Relaxed structures from a DFT study of these cases:
- the reaction Ga(acnac)* + F* + Hacnac(g) → Ga(acnac)2* + HF(g) (acnac = 4-iminopent-2-en-2-olate) at a top Ga atom (originally bonded to 5 F) on GaF3(01-12) at its fivefold site
- the reaction Ga(acnac)2* + F* → Ga vacancy + GaF(acnac)2(g) (acnac = 4-iminopent-2-en-2-olate) at a top Ga atom (originally bonded to 5 F) on GaF3(01-12) at its fivefold site
- the reaction Ga* + 3 F* → Ga vacancy + GaF3(g) at a top Ga atom (originally bonded to 5 F) on GaF3(01-12) at its fivefold site
- the reaction Ga* + 3 F* + 2 Hacnac(g) → Ga vacancy + GaF(acnac)2(g) + 2 HF(g) (acnac = 4-iminopent-2-en-2-olate) at a top Ga atom (originally bonded to 5 F) on GaF3(01-12) at its fivefold site
- the vacancy left by removing a top Ga atom (originally bonded to 5 F) and 3 F on GaF3(01-12) at its fivefold site
- the etch reaction GaF3(s) + 2 Hacnac(g) → GaF(acnac)2(g) + 2 HF(g) (acnac = 4-iminopent-2-en-2-olate) of bulk GaF3 (R-3c)
- a top Ga atom (originally bonded to 5 F) carrying 1 acnac (the surface has 1 F fewer; acnac = 4-iminopent-2-en-2-olate) on GaF3(01-12) at its fivefold site
- a top Ga atom (originally bonded to 5 F) carrying 2 acnac (the surface has 2 F fewer; acnac = 4-iminopent-2-en-2-olate) on GaF3(01-12) at its fivefold site

They can include metastable forms and reference structures, such as a clean host or a free molecule. Learned potentials proposed many of the starting structures, and made any amorphous part.

A slab (C10F142Ga48H16N2O2), relaxed in r2SCAN+rVV10 with the first 56 atoms held:
220
Lattice="14.2072 0 0 0.9766 14.1736 0 0 0 30" pbc="T T F"
F 6.819 0.623 6
F 13.922 0.623 6
F 3.511 4.167 6.001
F 10.614 4.166 6
F 7.306 7.71 6
F 14.411 7.71 6
F 3.999 11.253 6
F 11.103 11.253 6
F 2.131 0.551 7.268
F 9.235 0.551 7.268
F 4.355 1.89 7.332
F 11.459 1.89 7.331
F 5.927 4.095 7.269
F 13.031 4.095 7.268
F 1.047 5.433 7.332
F 8.151 5.433 7.331
F 2.62 7.638 7.269
F 9.723 7.638 7.268
F 4.843 8.977 7.332
F 11.947 8.977 7.331
F 6.415 11.182 7.269
F 13.519 11.181 7.269
F 1.536 12.52 7.332
F 8.639 12.52 7.331
Ga 0.254 0.226 7.605
Ga 7.357 0.226 7.605
Ga 4.05 3.77 7.606
Ga 11.153 3.77 7.605
Ga 0.742 7.313 7.606
Ga 7.846 7.313 7.605
Ga 4.538 10.857 7.606
Ga 11.642 10.857 7.605
Ga 3.792 0.278 8.02
Ga 10.896 0.278 8.02
Ga 0.484 3.821 8.02
Ga 7.588 3.821 8.02
Ga 4.28 7.365 8.02
Ga 11.384 7.365 8.02
Ga 0.973 10.908 8.02
Ga 8.076 10.908 8.02
F 7.137 2.047 8.249
F 14.241 2.047 8.249
F 2.252 3.317 8.225
F 9.355 3.317 8.225
F 3.829 5.591 8.25
F 10.933 5.591 8.249
F 6.048 6.86 8.226
F 13.151 6.86 8.225
F 7.626 9.134 8.249
F 14.729 9.134 8.25
F 2.74 10.403 8.226
F 9.844 10.403 8.225
F 4.318 12.678 8.249
F 11.421 12.678 8.249
F 6.536 13.947 8.225
F 13.639 13.947 8.225
F 4.58 3.429 9.459
F 11.671 3.43 9.461
F 1.226 7.03 9.518
F 8.366 6.984 9.466
F 5.075 10.542 9.463
F 12.161 10.532 9.459
F 1.77 14.071 9.46
F 8.86 14.075 9.469
F 3.42 0.867 9.719
F 10.522 0.871 9.716
F 7.214 4.415 9.713
F 14.297 4.421 9.698
F 10.994 7.948 9.715
F 3.955 7.971 9.716
F 7.703 11.516 9.71
F 14.793 11.575 9.68
F 2.468 4.398 10.83
F 13.326 7.954 10.808
F 1.555 9.363 10.756
F 2.972 11.548 10.848
F 5.775 0.879 10.875
F 12.879 0.854 10.865
F 1.007 2.233 10.882
F 8.118 2.232 10.883
F 9.565 4.404 10.854
F 4.842 5.771 10.874
F 11.91 5.768 10.895
F 6.275 7.967 10.879
F 8.612 9.334 10.866
F 10.057 11.524 10.856
F 5.305 12.874 10.901
F 12.4 12.87 10.888
Ga 0.48 0.45 11.2
Ga 7.581 0.46 11.219
Ga 4.27 4.016 11.2
Ga 11.373 4.002 11.209
Ga 8.077 7.55 11.218
Ga 4.759 11.087 11.213
Ga 11.857 11.081 11.209
Ga 0.949 7.604 11.346
Ga 0.712 4.035 11.448
Ga 1.211 11.063 11.394
Ga 4.032 0.474 11.486
Ga 11.132 0.464 11.481
Ga 7.822 4.013 11.479
Ga 4.517 7.551 11.507
Ga 11.649 7.56 11.498
Ga 8.317 11.098 11.471
F 3.75 2.298 11.85
F 6.015 3.585 11.828
F 13.116 3.558 11.806
F 2.746 7.104 11.809
F 9.824 7.143 11.831
F 6.51 10.695 11.841
F 13.615 10.681 11.775
F 8.03 12.93 11.846
F 2.22 0.069 11.859
F 9.326 0.056 11.854
F 10.85 2.286 11.853
F 0.432 5.812 11.867
F 7.554 5.836 11.854
F 4.251 9.398 11.86
F 11.323 9.394 11.861
F 0.965 12.904 11.85
F 0.579 8.289 12.932
F 0.078 1.089 12.983
F 7.204 1.093 13.001
F 3.878 4.634 12.979
F 10.969 4.618 12.984
F 7.74 8.203 12.991
F 4.392 11.731 13.007
F 11.491 11.727 12.983
F 8.366 3.646 13.234
F 1.291 3.658 13.205
F 5.136 7.216 13.231
F 1.823 10.718 13.153
F 8.86 10.767 13.23
F 4.553 0.124 13.263
F 11.677 0.142 13.259
F 12.135 7.224 13.277
F 13.898 11.75 14.195
F 13.365 4.553 14.301
F 6.276 4.503 14.425
F 6.791 11.724 14.443
F 2.475 1.017 14.483
F 9.597 1.008 14.512
F 4.846 2.415 14.51
F 8.662 5.958 14.492
F 10.103 8.079 14.507
F 9.161 13.076 14.493
F 11.981 2.433 14.567
F 3.134 8.256 14.575
F 12.563 9.546 14.62
Ga 12.121 11.31 14.644
F 2.045 13.098 14.611
Ga 0.672 0.746 14.652
Ga 7.778 0.685 14.681
Ga 4.453 4.217 14.651
Ga 11.569 4.244 14.659
Ga 8.299 7.775 14.675
F 5.455 9.59 14.738
Ga 4.99 11.339 14.679
Ga 1.457 11.329 14.836
Ga 0.941 4.25 14.989
F 1.518 5.981 14.953
Ga 4.29 0.664 15.113
Ga 11.389 0.654 15.104
Ga 8.069 4.21 15.078
Ga 4.752 7.757 15.109
Ga 8.587 11.294 15.08
Ga 11.947 7.735 15.155
F 3.266 10.94 15.347
F 10.453 10.896 15.339
F 6.135 0.239 15.408
F 13.278 0.263 15.42
F 0.519 2.403 15.425
F 2.795 3.735 15.371
F 9.923 3.757 15.366
F 6.651 7.33 15.355
F 8.149 9.459 15.437
F 7.626 2.346 15.453
F 4.387 5.837 15.466
F 11.419 5.856 15.496
F 13.68 7.242 15.513
F 4.807 12.993 15.486
F 12.013 12.957 15.467
F 14.961 11.081 16.4
H 2.483 8.656 16.567
F 3.906 1.222 16.732
F 7.691 4.723 16.707
O 14.399 4.704 16.68
F 11.438 8.29 16.744
F 8.241 11.852 16.7
F 11.088 1.147 16.756
Ga 0.871 6.678 16.799
F 4.575 8.035 16.866
N 1.653 8.396 17.088
H 12.942 2.549 17.289
H 3.365 6.318 17.496
N 2.494 5.796 17.586
C 0.275 3.945 17.8
H 3.117 10.364 17.767
C 13.243 3.198 18.115
O 13.82 6.759 18.205
C 1.439 9.087 18.186
H 12.436 3.923 18.265
C 2.568 4.72 18.301
H 4.124 3.297 18.467
C 1.402 3.91 18.546
C 2.393 10.18 18.556
H 4.668 4.98 18.695
H 1.852 11.1 18.778
C 3.864 4.272 18.892
H 13.345 2.592 19.013
C 13.702 7.767 19.011
C 14.568 8.842 19.065
H 11.624 7.735 19.304
H 1.441 3.219 19.377
H 2.933 9.883 19.458
C 12.524 7.68 19.922
H 14.41 9.567 19.851
H 3.764 4.126 19.969
H 12.516 6.713 20.428
H 12.507 8.482 20.656

A slab (C10F142Ga48H16N2O2), relaxed in r2SCAN+rVV10 with the first 56 atoms held:
220
Lattice="14.2072 0 0 0.9766 14.1736 0 0 0 30" pbc="T T F"
F 6.819 0.623 6
F 13.922 0.623 6
F 3.511 4.167 6.001
F 10.614 4.166 6
F 7.306 7.71 6
F 14.411 7.71 6
F 3.999 11.253 6
F 11.103 11.253 6
F 2.131 0.551 7.268
F 9.235 0.551 7.268
F 4.355 1.89 7.332
F 11.459 1.89 7.331
F 5.927 4.095 7.269
F 13.031 4.095 7.268
F 1.047 5.433 7.332
F 8.151 5.433 7.331
F 2.62 7.638 7.269
F 9.723 7.638 7.268
F 4.843 8.977 7.332
F 11.947 8.977 7.331
F 6.415 11.182 7.269
F 13.519 11.181 7.269
F 1.536 12.52 7.332
F 8.639 12.52 7.331
Ga 0.254 0.226 7.605
Ga 7.357 0.226 7.605
Ga 4.05 3.77 7.606
Ga 11.153 3.77 7.605
Ga 0.742 7.313 7.606
Ga 7.846 7.313 7.605
Ga 4.538 10.857 7.606
Ga 11.642 10.857 7.605
Ga 3.792 0.278 8.02
Ga 10.896 0.278 8.02
Ga 0.484 3.821 8.02
Ga 7.588 3.821 8.02
Ga 4.28 7.365 8.02
Ga 11.384 7.365 8.02
Ga 0.973 10.908 8.02
Ga 8.076 10.908 8.02
F 7.137 2.047 8.249
F 14.241 2.047 8.249
F 2.252 3.317 8.225
F 9.355 3.317 8.225
F 3.829 5.591 8.25
F 10.933 5.591 8.249
F 6.048 6.86 8.226
F 13.151 6.86 8.225
F 7.626 9.134 8.249
F 14.729 9.134 8.25
F 2.74 10.403 8.226
F 9.844 10.403 8.225
F 4.318 12.678 8.249
F 11.421 12.678 8.249
F 6.536 13.947 8.225
F 13.639 13.947 8.225
F 11.665 3.438 9.468
F 4.544 3.465 9.506
F 1.217 7.023 9.517
F 8.365 6.981 9.463
F 5.08 10.536 9.455
F 12.168 10.532 9.46
F 1.759 14.071 9.465
F 8.872 14.075 9.463
F 3.424 0.87 9.714
F 10.532 0.88 9.714
F 7.24 4.417 9.717
F 14.303 4.423 9.699
F 3.923 7.973 9.703
F 10.972 7.965 9.701
F 7.712 11.517 9.711
F 14.784 11.569 9.681
F 6.261 7.963 10.844
F 13.311 7.959 10.788
F 1.539 9.361 10.752
F 2.97 11.549 10.83
F 5.791 0.877 10.854
F 12.891 0.862 10.895
F 0.994 2.223 10.902
F 8.155 2.234 10.887
F 9.578 4.432 10.905
F 4.825 5.762 10.911
F 11.892 5.773 10.886
F 8.605 9.334 10.866
F 10.064 11.527 10.862
F 5.321 12.865 10.869
F 12.408 12.876 10.867
F 2.469 4.393 10.959
Ga 0.491 0.436 11.218
Ga 7.59 0.464 11.211
Ga 11.374 4.004 11.224
Ga 8.056 7.551 11.209
Ga 4.761 11.092 11.202
Ga 11.867 11.092 11.207
Ga 4.29 4.001 11.307
Ga 0.93 7.602 11.341
Ga 0.696 4.033 11.442
Ga 1.216 11.061 11.392
Ga 4.05 0.459 11.473
Ga 11.134 0.467 11.476
Ga 7.832 4.012 11.49
Ga 4.493 7.554 11.472
Ga 11.626 7.572 11.464
Ga 8.321 11.099 11.475
F 2.235 0.033 11.83
F 9.333 0.049 11.845
F 6.06 3.537 11.828
F 13.101 3.567 11.816
F 2.722 7.11 11.807
F 9.807 7.151 11.82
F 4.232 9.407 11.822
F 11.321 9.406 11.845
F 6.512 10.697 11.839
F 13.62 10.707 11.814
F 8.04 12.932 11.846
F 3.747 2.26 11.866
F 10.838 2.29 11.851
F 0.402 5.811 11.869
F 7.548 5.837 11.864
F 0.965 12.89 11.863
F 14.755 8.299 12.92
F 0.114 0.991 13.039
F 7.22 1.1 12.991
F 11.096 4.624 13.047
F 7.704 8.203 12.978
F 4.389 11.741 12.991
F 11.521 11.765 12.982
F 4.035 4.535 13.1
F 1.853 10.72 13.145
F 4.604 0.074 13.226
F 11.669 0.115 13.247
F 1.03 3.566 13.231
F 12.108 7.219 13.235
F 5.11 7.289 13.19
F 8.889 10.756 13.229
F 8.406 3.68 13.256
F 2.475 0.821 14.433
F 11.943 2.424 14.443
F 13.946 11.647 14.439
F 6.836 11.721 14.409
F 9.593 1.027 14.501
F 4.975 2.347 14.469
F 6.312 4.599 14.479
F 10.025 8.107 14.462
F 3 8.429 14.502
F 12.451 9.549 14.477
F 9.193 13.074 14.48
F 8.652 5.98 14.604
F 5.471 9.583 14.567
Ga 5.037 11.343 14.648
Ga 12.114 11.332 14.646
Ga 0.688 0.568 14.703
Ga 7.78 0.683 14.67
Ga 8.207 7.792 14.679
Ga 11.558 4.215 14.756
F 1.245 5.846 14.758
Ga 4.516 4.195 14.928
Ga 1.549 11.056 14.905
F 1.982 12.921 14.88
F 2.814 3.404 15.025
Ga 1.076 3.998 15.044
Ga 4.616 7.835 14.995
Ga 4.335 0.671 15.06
Ga 11.385 0.672 15.08
Ga 8.061 4.215 15.09
Ga 11.857 7.791 15.06
Ga 8.603 11.303 15.076
F 13.375 4.375 15.154
F 4.065 6.016 15.214
F 6.563 7.339 15.338
F 6.178 0.205 15.43
F 13.232 0.215 15.408
F 11.393 5.921 15.424
F 13.674 7.455 15.388
F 3.379 10.911 15.412
F 10.461 10.904 15.369
F 7.635 2.352 15.451
F 9.916 3.773 15.453
F 8.12 9.472 15.455
F 4.883 12.98 15.464
F 11.976 12.986 15.463
F 0.585 2.211 15.567
F 0.922 10.354 16.357
Ga 0.725 6.537 16.465
F 3.889 1.141 16.695
F 11.121 1.25 16.714
F 4.524 8.223 16.746
F 11.434 8.322 16.686
F 8.255 11.859 16.698
N 4.862 4.059 16.841
F 7.68 4.635 16.774
O 1.442 4.653 16.803
H 5.863 4.24 16.977
H 2.806 7.95 17.029
N 1.865 7.704 17.348
O 13.608 6.304 17.762
H 13.99 2.873 17.857
C 1.673 3.845 17.863
C 4.291 3.756 17.965
C 2.904 3.468 18.286
C 1.433 8.381 18.395
H 3.294 9.449 18.461
C 0.44 3.387 18.564
C 13.462 7.194 18.703
H 11.365 7.231 18.783
H 1.846 10.404 18.837
H 6.202 3.956 18.95
H 14.089 4.251 18.927
C 14.386 8.176 19.011
C 2.329 9.434 18.964
H 2.85 2.861 19.183
C 5.194 3.601 19.158
H 5.241 2.537 19.407
H 0.664 2.717 19.39
C 12.194 7.055 19.472
H 12.102 6.033 19.846
H 14.14 8.838 19.828
H 4.787 4.122 20.026
H 2.471 9.273 20.034
H 12.135 7.757 20.3

A slab (C10F142Ga48H16N2O2), relaxed in r2SCAN+rVV10 with the first 56 atoms held:
220
Lattice="14.2072 0 0 0.9766 14.1736 0 0 0 30" pbc="T T F"
F 6.819 0.623 6
F 13.922 0.623 6
F 3.511 4.167 6.001
F 10.614 4.166 6
F 7.306 7.71 6
F 14.411 7.71 6
F 3.999 11.253 6
F 11.103 11.253 6
F 2.131 0.551 7.268
F 9.235 0.551 7.268
F 4.355 1.89 7.332
F 11.459 1.89 7.331
F 5.927 4.095 7.269
F 13.031 4.095 7.268
F 1.047 5.433 7.332
F 8.151 5.433 7.331
F 2.62 7.638 7.269
F 9.723 7.638 7.268
F 4.843 8.977 7.332
F 11.947 8.977 7.331
F 6.415 11.182 7.269
F 13.519 11.181 7.269
F 1.536 12.52 7.332
F 8.639 12.52 7.331
Ga 0.254 0.226 7.605
Ga 7.357 0.226 7.605
Ga 4.05 3.77 7.606
Ga 11.153 3.77 7.605
Ga 0.742 7.313 7.606
Ga 7.846 7.313 7.605
Ga 4.538 10.857 7.606
Ga 11.642 10.857 7.605
Ga 3.792 0.278 8.02
Ga 10.896 0.278 8.02
Ga 0.484 3.821 8.02
Ga 7.588 3.821 8.02
Ga 4.28 7.365 8.02
Ga 11.384 7.365 8.02
Ga 0.973 10.908 8.02
Ga 8.076 10.908 8.02
F 7.137 2.047 8.249
F 14.241 2.047 8.249
F 2.252 3.317 8.225
F 9.355 3.317 8.225
F 3.829 5.591 8.25
F 10.933 5.591 8.249
F 6.048 6.86 8.226
F 13.151 6.86 8.225
F 7.626 9.134 8.249
F 14.729 9.134 8.25
F 2.74 10.403 8.226
F 9.844 10.403 8.225
F 4.318 12.678 8.249
F 11.421 12.678 8.249
F 6.536 13.947 8.225
F 13.639 13.947 8.225
F 11.675 3.429 9.457
F 4.587 3.451 9.463
F 1.223 7.019 9.504
F 8.347 6.986 9.472
F 5.086 10.528 9.453
F 12.166 10.526 9.461
F 1.722 14.109 9.52
F 8.87 14.072 9.462
F 3.442 0.881 9.714
F 10.554 0.878 9.719
F 7.216 4.423 9.712
F 14.293 4.408 9.7
F 3.935 7.983 9.705
F 10.955 7.972 9.694
F 7.714 11.514 9.713
F 14.787 11.549 9.689
F 2.474 4.412 10.825
F 11.892 5.776 10.846
F 13.31 7.971 10.775
F 1.54 9.352 10.752
F 2.972 11.532 10.837
F 5.795 0.891 10.855
F 1.003 2.218 10.944
F 8.128 2.24 10.871
F 9.564 4.421 10.85
F 4.832 5.791 10.91
F 6.245 7.963 10.938
F 8.598 9.329 10.867
F 10.068 11.516 10.868
F 5.347 12.871 10.857
F 12.406 12.868 10.877
F 12.906 0.87 10.982
Ga 7.59 0.463 11.211
Ga 4.267 4.014 11.213
Ga 11.374 4.004 11.199
Ga 8.064 7.549 11.222
Ga 4.769 11.108 11.188
Ga 11.875 11.087 11.209
Ga 0.503 0.435 11.341
Ga 0.918 7.595 11.315
Ga 0.716 4.024 11.442
Ga 11.624 7.565 11.439
Ga 1.219 11.052 11.41
Ga 4.057 0.47 11.481
Ga 11.141 0.468 11.489
Ga 7.826 4.012 11.475
Ga 4.471 7.57 11.487
Ga 8.325 11.1 11.477
F 2.277 0 11.826
F 9.33 0.049 11.83
F 3.759 2.299 11.842
F 10.835 2.3 11.845
F 6.02 3.598 11.833
F 13.11 3.588 11.829
F 0.407 5.811 11.839
F 2.711 7.11 11.798
F 9.813 7.149 11.828
F 4.229 9.415 11.839
F 11.324 9.393 11.847
F 6.514 10.69 11.838
F 13.617 10.688 11.826
F 7.545 5.839 11.86
F 0.958 12.859 11.882
F 8.039 12.928 11.851
F 0.587 8.273 12.916
F 7.233 1.102 12.987
F 3.902 4.649 12.999
F 10.981 4.653 12.967
F 7.743 8.2 12.996
F 11.522 11.729 12.996
F 4.405 11.762 12.964
F 4.627 0.119 13.229
F 11.632 0.105 13.25
F 0.256 0.949 13.17
F 1.342 3.662 13.164
F 8.373 3.658 13.233
F 12.118 7.181 13.198
F 1.798 10.634 13.175
F 8.898 10.754 13.232
F 4.854 7.293 13.319
F 2.562 1.029 14.409
F 13.402 4.581 14.385
F 6.831 11.659 14.409
F 9.596 1.02 14.494
F 11.968 2.439 14.487
F 4.894 2.451 14.459
F 6.3 4.565 14.45
F 8.69 5.96 14.484
F 5.349 9.53 14.516
F 12.498 9.522 14.517
F 13.928 11.633 14.538
F 9.187 13.057 14.508
Ga 11.589 4.229 14.622
F 1.674 5.928 14.589
F 10.133 8.065 14.589
Ga 5.042 11.358 14.616
F 2.04 12.935 14.553
Ga 7.793 0.686 14.67
Ga 4.491 4.237 14.671
Ga 8.312 7.762 14.674
Ga 12.093 11.308 14.666
Ga 1.004 4.227 14.937
Ga 1.554 11.213 14.905
Ga 0.794 0.654 14.99
Ga 12.035 7.706 15.03
Ga 4.292 0.696 15.09
Ga 11.402 0.663 15.096
Ga 8.092 4.207 15.083
F 13.849 7.24 15.149
Ga 8.614 11.286 15.084
Ga 4.719 7.8 15.159
F 2.792 8.074 15.202
F 13.191 0.201 15.338
F 6.633 7.32 15.288
F 3.406 10.858 15.308
F 6.161 0.222 15.362
F 7.636 2.36 15.443
F 0.466 2.512 15.353
F 2.857 3.778 15.425
F 9.95 3.786 15.368
F 8.138 9.443 15.43
F 10.457 10.843 15.394
F 4.406 5.897 15.495
F 11.505 5.857 15.469
F 4.864 12.992 15.452
F 11.929 12.957 15.467
Ga 1.343 7.031 16.168
O 1.102 10.233 16.367
O 0.648 5.054 16.65
F 1.237 0.362 16.68
F 11.059 1.217 16.724
F 4.096 1.29 16.721
F 7.743 4.758 16.708
F 11.735 8.16 16.716
F 8.221 11.811 16.704
F 4.814 8.33 16.859
H 2.001 12.553 17.333
N 2.728 6.68 17.495
H 13.475 7.231 17.532
H 3.542 7.299 17.468
N 14.337 7.77 17.54
C 1.519 10.467 17.608
H 3.384 11.492 17.57
H 0.342 2.386 17.71
H 13.123 3.42 17.661
C 0.776 4.467 17.847
C 2.352 11.671 17.879
C 14.105 3.298 18.122
C 2.711 5.876 18.515
C 14.374 8.604 18.532
C 1.113 9.667 18.64
C 1.691 4.906 18.755
H 2.358 11.915 18.939
H 13.985 3.154 19.194
H 4.538 6.73 19.264
H 4.377 4.976 19.48
C 3.841 5.927 19.496
H 12.751 7.589 19.524
H 12.66 9.359 19.54
C 13.336 8.504 19.607
H 1.334 10.024 19.636
H 1.739 4.373 19.694
H 3.455 6.058 20.509
H 13.813 8.545 20.588

A slab (C10F142Ga48H16N2O2), relaxed in r2SCAN+rVV10 with the first 56 atoms held:
220
Lattice="14.2072 0 0 0.9766 14.1736 0 0 0 30" pbc="T T F"
F 6.819 0.623 6
F 13.922 0.623 6
F 3.511 4.167 6.001
F 10.614 4.166 6
F 7.306 7.71 6
F 14.411 7.71 6
F 3.999 11.253 6
F 11.103 11.253 6
F 2.131 0.551 7.268
F 9.235 0.551 7.268
F 4.355 1.89 7.332
F 11.459 1.89 7.331
F 5.927 4.095 7.269
F 13.031 4.095 7.268
F 1.047 5.433 7.332
F 8.151 5.433 7.331
F 2.62 7.638 7.269
F 9.723 7.638 7.268
F 4.843 8.977 7.332
F 11.947 8.977 7.331
F 6.415 11.182 7.269
F 13.519 11.181 7.269
F 1.536 12.52 7.332
F 8.639 12.52 7.331
Ga 0.254 0.226 7.605
Ga 7.357 0.226 7.605
Ga 4.05 3.77 7.606
Ga 11.153 3.77 7.605
Ga 0.742 7.313 7.606
Ga 7.846 7.313 7.605
Ga 4.538 10.857 7.606
Ga 11.642 10.857 7.605
Ga 3.792 0.278 8.02
Ga 10.896 0.278 8.02
Ga 0.484 3.821 8.02
Ga 7.588 3.821 8.02
Ga 4.28 7.365 8.02
Ga 11.384 7.365 8.02
Ga 0.973 10.908 8.02
Ga 8.076 10.908 8.02
F 7.137 2.047 8.249
F 14.241 2.047 8.249
F 2.252 3.317 8.225
F 9.355 3.317 8.225
F 3.829 5.591 8.25
F 10.933 5.591 8.249
F 6.048 6.86 8.226
F 13.151 6.86 8.225
F 7.626 9.134 8.249
F 14.729 9.134 8.25
F 2.74 10.403 8.226
F 9.844 10.403 8.225
F 4.318 12.678 8.249
F 11.421 12.678 8.249
F 6.536 13.947 8.225
F 13.639 13.947 8.225
F 4.589 3.45 9.463
F 11.675 3.431 9.459
F 1.223 7.016 9.502
F 8.348 6.987 9.472
F 5.082 10.531 9.458
F 12.166 10.527 9.46
F 1.722 14.108 9.52
F 8.871 14.073 9.463
F 3.442 0.878 9.714
F 10.555 0.88 9.719
F 7.218 4.424 9.712
F 14.293 4.406 9.701
F 3.935 7.982 9.705
F 10.957 7.973 9.695
F 7.71 11.514 9.713
F 14.782 11.553 9.686
F 1.537 9.351 10.741
F 2.475 4.411 10.824
F 11.893 5.778 10.848
F 13.311 7.973 10.775
F 2.972 11.532 10.837
F 5.795 0.891 10.854
F 1.003 2.217 10.948
F 8.13 2.242 10.871
F 9.567 4.423 10.855
F 4.834 5.789 10.905
F 6.245 7.963 10.935
F 8.596 9.332 10.867
F 10.063 11.517 10.865
F 5.344 12.867 10.868
F 12.406 12.871 10.875
F 12.907 0.87 10.983
Ga 7.59 0.465 11.211
Ga 4.269 4.014 11.212
Ga 11.376 4.006 11.202
Ga 8.064 7.551 11.221
Ga 4.766 11.105 11.199
Ga 11.872 11.09 11.206
Ga 0.503 0.432 11.341
Ga 0.918 7.595 11.312
Ga 0.718 4.024 11.442
Ga 11.625 7.568 11.441
Ga 1.217 11.05 11.401
Ga 4.058 0.47 11.482
Ga 11.142 0.47 11.49
Ga 7.828 4.014 11.477
Ga 4.472 7.567 11.485
Ga 8.32 11.103 11.476
F 9.331 0.052 11.832
F 3.76 2.299 11.84
F 10.837 2.302 11.848
F 6.022 3.599 11.833
F 13.112 3.59 11.834
F 0.408 5.812 11.838
F 2.711 7.109 11.796
F 9.814 7.152 11.827
F 4.225 9.411 11.839
F 11.322 9.397 11.845
F 6.511 10.692 11.844
F 13.615 10.692 11.826
F 8.038 12.931 11.85
F 3.254 14.172 11.825
F 7.546 5.84 11.861
F 0.959 12.854 11.88
F 0.59 8.278 12.91
F 7.235 1.106 12.986
F 3.904 4.652 12.996
F 10.989 4.658 12.972
F 7.741 8.204 12.993
F 4.389 11.749 12.985
F 11.509 11.743 12.986
F 4.634 0.114 13.226
F 0.252 0.934 13.172
F 1.345 3.663 13.164
F 8.379 3.661 13.234
F 12.124 7.186 13.199
F 1.813 10.616 13.158
F 8.879 10.759 13.236
F 11.637 0.112 13.254
F 4.861 7.285 13.315
F 2.565 1.023 14.386
F 4.904 2.451 14.434
F 13.411 4.586 14.404
F 9.597 1.017 14.499
F 11.97 2.447 14.494
F 6.307 4.569 14.452
F 8.693 5.964 14.486
F 5.296 9.536 14.516
F 12.499 9.539 14.483
F 6.802 11.642 14.45
F 13.912 11.662 14.529
F 9.174 13.057 14.499
Ga 11.597 4.243 14.63
F 1.668 5.925 14.598
F 10.133 8.071 14.569
F 2.015 12.905 14.554
Ga 7.792 0.687 14.67
Ga 4.499 4.234 14.664
Ga 8.315 7.767 14.67
Ga 12.079 11.32 14.655
Ga 5.004 11.362 14.651
Ga 1.017 4.216 14.942
Ga 1.529 11.169 14.881
Ga 0.804 0.637 14.984
Ga 12.042 7.729 15.028
Ga 4.293 0.705 15.081
Ga 11.406 0.671 15.098
Ga 8.099 4.21 15.083
F 13.862 7.272 15.144
Ga 8.601 11.288 15.089
Ga 4.716 7.791 15.156
F 2.797 8.067 15.183
F 0.47 2.499 15.341
F 6.633 7.325 15.277
F 6.16 0.225 15.363
F 13.196 0.206 15.358
F 7.641 2.362 15.443
F 2.868 3.766 15.417
F 9.96 3.799 15.373
F 8.136 9.444 15.438
F 10.45 10.846 15.385
F 3.373 10.889 15.394
F 4.405 5.889 15.496
F 11.521 5.876 15.476
F 4.848 13.011 15.459
F 11.924 12.964 15.47
Ga 1.335 7.045 16.167
O 1.028 10.056 16.25
F 1.284 0.366 16.665
F 11.065 1.218 16.729
F 4.106 1.328 16.703
F 7.754 4.754 16.71
O 0.683 5.029 16.663
F 11.715 8.227 16.691
F 8.246 11.825 16.713
F 4.826 8.323 16.855
H 15.036 12.614 17.12
H 2.499 12.09 17.304
N 2.723 6.73 17.497
H 3.528 7.361 17.462
C 1.043 10.525 17.492
H 13.571 6.916 17.645
N 14.286 7.635 17.587
H 0.509 2.35 17.715
H 13.24 3.311 17.682
C 1.484 11.934 17.677
C 0.842 4.449 17.858
C 14.23 3.237 18.135
C 2.721 5.936 18.526
C 14.106 8.546 18.493
C 14.79 9.794 18.549
H 1.458 12.247 18.717
C 1.733 4.933 18.767
H 14.13 3.084 19.208
H 4.478 6.894 19.316
H 12.166 8.911 19.256
H 4.461 5.125 19.44
C 3.848 6.027 19.508
C 13.047 8.326 19.53
H 14.746 10.317 19.494
H 12.755 7.278 19.595
H 1.792 4.412 19.712
H 3.463 6.072 20.529
H 13.387 8.67 20.507
